formula; symmetry; case; functional; remark; result
Rh2B; No. 62; -; rev-vdW-DF2; not checked against measurements; "free energy of formation at 200 °C from harmonic phonons -0.234 eV/atom; free energy of formation at 300 °C from harmonic phonons -0.240 eV/atom; free energy of formation at 400 °C from harmonic phonons -0.245 eV/atom"
α-quartz SiO2; P3221; Nb on Si's site, net spin 0 μB at charge +1 and 1 μB at charge 0; hybrid DFT (HSE06); -; "(0/+) donor level above the valence band 4.74 eV; donor ionization energy (0/+) 3.08 eV"
ScAl7N8; Cm; H on N's site, an ordered alloy, on the 4b site with 3 Al + 1 Sc neighbours at a mean 1.91 Å; DD-RSH-CAM; a charge may not be stable; "(+/2+) double donor level above the valence band 3.43 eV; (+/2+) double donor level below the conduction band 2.58 eV; (0/+) donor level above the valence band 3.62 eV; donor ionization energy (0/+) 2.40 eV"
perovskite CaTiO3 with 2 La for Ca and 2 Ga for Ti in 8 formula units; -; one quasi-random cell, stress-free, space group Pm, pseudocubic axes a ≤ b ≤ c, single domain at 0 K and fixed strain; DFT-LDA; "the same calculation in r2SCAN+rVV10 missed its lab check; the perovskite cell's tilts and polarity may come from its cation order; functionals disagree over twofold along one direction; the cell is polar, so this may be a frozen ferroelectric's response; r2SCAN+rVV10 overestimates undoped CaTiO3's permittivity"; "static relative permittivity εr (lowest principal value) 61.2; second-largest principal static dielectric constant 114; largest principal zero-frequency dielectric constant 136"
β-silicon nitride; No. 176; silicon-site osmium, net spin moment: 1 μB for charge -1, 0 μB for charge -2, metastable defect configuration for charge -2; DFT (r2SCAN); "one charge is never the lowest (negative U); a lower electronic state was found; such values missed their lab check"; luminescence band width at 0 K for capture of a hole by the defect with charge -2 0.49 eV
a-In–Ga–Zn–O with cation ratio In:Ga:Zn = 5:1:3; -; "In atom (bonded to 5 O; to 6 O without the defect; 2.35 Å from the defect) at an O vacancy holding two H (charge +2; as one H on metal and a hydroxyl; the missing O was bonded to 3 In and 1 Ga; nearest metals Ga at 1.8 Å, In at 2.3 Å, In at 2.3 Å, In at 2.3 Å and In at 3.5 Å)"; HSE06 on r2SCAN geometries; "such values missed their lab check, which had only other elements; a learned potential made the glass"; ¹¹⁵In NQCC (C_Q) 159 MHz
hexagonal wurtzite ZnO with 4.17% anion-site Se doping; -; Zn48O46Se2 periodic cell, no epitaxial constraint, relaxed lattice; DFT (PBEsol); not checked against measurements; "lattice constant a 3.257 Å; lattice constant c 5.260 Å"
a free-standing (112) film of 8 cation layers cut from tetragonal (P42/nmc) HfO2; -; indexed on a 3.6 × 3.6 × 5.2 Å cell, with 1 × (O replaced by 2 F) on each face per 36 Å² cell; one-shot HSE06 on r2SCAN+rVV10 orbitals and geometries; "not checked against measurements; it may have no barrier to the lower form; only metastable"; "specific surface energy (mean of both faces, relative to the crystal and free HF and H2O at 0 K) 0.19 J/m2; E_rel w.r.t. bulk monoclinic P21/c, HF(g) and H2O(g) at 0 K 208.8 meV per cation; total-energy change per oxygen atom of the bare film replaced by 2 F, with uptake of HF and release of H2O (exothermic if negative) -3.416 eV; ionization energy shift with respect to the bare film (referenced to the bulk band edge, average of both faces) 2.86 eV"
gas-phase adduct of ScCl3 with HI preceding protonolysis to ScCl2I and HCl; -; singlet state; PBE0-D3(BJ)//ωB97X-D3(BJ); not checked against measurements; ΔH_298 with respect to the isolated reactants -56.6 kJ mol⁻¹
the reaction Ni(acac)2* → Ni(CH3C(O)CC(CH3)O)(acac)* + H* on Al/Ni-terminated NiAl(110) precovered with 12.2 Al per nm²; -; 1.64 nm² cell, acac: acetylacetonate; r2SCAN+rVV10//rev-vdW-DF2; "the same calculation in rev-vdW-DF2 missed its lab check on clean surfaces' barriers; an adsorbed state may be short-lived"; energy barrier for the surface reaction from the adsorbed initial state 1.41 eV
otherwise Cl-covered Ge(001)-2×1; -; reaction SiH2Cl2(g) → SiH2Cl* + Cl* (dissociative adsorption) at the two atoms of one dimer (bare Ge and bare Ge), 2.56 nm² cell; rev-vdW-DF2//r2SCAN+rVV10; not checked against measurements; "E_ads before reaction (negative = bound) -0.67 eV; ΔE_rxn from the separated reactants to the product -1.06 eV"
hydroxylated wurtzite ZnO(0001) (5.6 bridging OH/nm²); -; "surface Zn atom (bonded to 3 O, and to Cl of the adsorbate; 1.3 Å below the adsorbate-free surface's top heavy atom) beside reacted SiMe3Cl (split into C3H9Si (on O) and Cl (on Zn)), surface coverage 0.92 nm⁻²"; r2SCAN ΔSCF on r2SCAN+rVV10 geometries; "its lab check passed, but had no case like this; the slab has an unscreened polarization field; the slab's own field lowers the top's lines by roughly 0.2 eV against the substrate's; other products may be lower"; "Zn 2p3/2 relative binding energy (substrate line set to zero) 0.37 eV; Zn 2p3/2 core-level shift excluding final-state screening, relative to the same line of the substrate 0.28 eV"
gaseous Zr(MeCp)(OtBu)3; -; -; PBE0-D3(BJ); -; "shortest Zr–C bond distance between the central atom and a ligand 2.549 Å; longest center-to-ligand Zr-C distance 2.579 Å; shortest Zr–O bond distance between the central atom and a ligand 1.925 Å; longest center-to-ligand Zr-O distance 1.937 Å; intrinsic atomic orbital charge on the central Zr 1.51 e; QTAIM charge on the central Zr 2.51 e"
InHfCu2; No. 225; (110) single crystal, transport along [1-10], fully diffuse surface scattering (p = 0); r2SCAN + a Boltzmann size-effect model; "not checked against measurements; its bulk resistivity comes from a calculation that missed its lab check"; "thin-film resistivity at 295 K and 5 nm thickness 26.6 μΩ cm; thin-film resistivity at 295 K and 10 nm thickness 19.8 μΩ cm; thin-film resistivity at 295 K and 20 nm thickness 16.1 μΩ cm"
alpha-Al2O3; R-3c; Mg on Al's site next to interstitial H, charge +2, spin 1, about C1 symmetry, nucleus: O with 3 Al at 1.90 to 1.99 Å, with the most spin; DD-PBE0 on HSE06 geometries; -; "isotropic hyperfine parameter a for ¹⁷O -31.0 MHz; anisotropic ¹⁷O hyperfine coupling constant b (A∥ = a + 2b) -63.6 MHz; electric quadrupole interaction constant eQV_zz/h of O-17 -13.4 MHz; N↑ − N↓ in the atom's Voronoi cell 0.839 electrons"
pristine Mo(110); -; "reaction Hf(NMe2)4 → C8H23HfN4* + H* (by C-H scission; Hf(NMe2)4 = tetrakis(dimethylamido)hafnium), 1.12 nm² of surface per supercell"; r2SCAN+rVV10; -; "dTS(C–H) of the bond cleaved in the reaction 1.51 Å; minimum possible magnitude of the transition state's imaginary frequency 1113 1/cm; zero-point correction to the activation energy measured from the separated reactants -0.14 eV"